First-principles data

| formula | symmetry | method | E_form [eV/atom] |
|---|---|---|---|
| AcNp2F11 | Ibam | r2SCAN+U | -4.1 |
| TiCoPt2 | I4/mmm | r²SCAN | -0.8 |
| Sn2ZnY3 | #62 | r²SCAN | -0.7 |
| PtMgY4 | #216 | r²SCAN | -0.6 |